With r2SCAN meta-GGA, we obtain for Al3AsGaSb3 [Pm, monoclinic] a harmonic average of the effective mass of holes over crystal directions of 0.170 m₀, a Hill-averaged shear modulus GH of 35.07 GPa, an isotropic Young's modulus in the Voigt–Reuss–Hill (VRH) scheme of 87.75 GPa, a Hill-averaged Poisson ratio of 0.251 and an empirically predicted hardness HV of 5.295 GPa. Calculations on ScVO4 (scandium vanadate) [P2/c, monoclinic] with DFT-LDA yield a harmonic average of the effective mass of holes over crystal directions of 1.297 m₀ and an energy relative to the I41/a phase of 10.27 meV atom⁻¹. With r2SCAN+D3(BJ)-ATM, we obtain for NaN3 (sodium azide) [I4/mcm, tetragonal] a harmonic average of the effective mass of holes over crystal directions of 1.471 m₀. With r2SCAN+D3(BJ), we obtain for In3ScTe6 [R3, rhombohedral] (remark: doubtful: the gap is so narrow that the bands may be inverted) a harmonic average of the effective mass of holes over crystal directions of 0.549 m₀. With revTPSS, we obtain for KO2Rh [R3m, rhombohedral] a harmonic average of the effective mass of holes over crystal directions of 4.270 m₀. With r2SCAN+D4, we obtain for BiInSb2Se6 [R3m] a harmonic average of the effective mass of holes over crystal directions of 0.591 m₀. Calculations on NaLaTi2O6 (sodium lanthanum titanate) [C2/m, monoclinic] with LMBJ yield a harmonic average of the effective mass of holes over crystal directions of 2.946 m₀. With MGGAC, we obtain for BaSrTe2 [R3m, rhombohedral] a harmonic average of the effective mass of holes over crystal directions of 0.484 m₀. With LDA (VWN), we obtain for AlCl6In2Li [Fm-3m, cubic] a harmonic average of the effective mass of holes over crystal directions of 0.847 m₀. Calculations on CdMgO5Zn3 [R3m, rhombohedral] with r2SCAN meta-GGA yield a harmonic average of the effective mass of holes over crystal directions of 0.686 m₀. Calculations on Mg3Se4Zn [P-43m, cubic] with DFT-LDA yield a harmonic average of the effective mass of holes over crystal directions of 0.406 m₀ and a mixing energy relative to ZnSe and MgSe in the F-43m structure of 13.16 meV atom⁻¹. Calculations on S5Se3Zr4 [Pm, monoclinic] with rVV10 yield a harmonic average of the effective mass of holes over crystal directions of 0.420 m₀, a Hill-averaged shear modulus GH of 22.92 GPa, an isotropic Young's modulus in the Voigt–Reuss–Hill (VRH) scheme of 56.86 GPa and a Hill-averaged Poisson ratio of 0.241.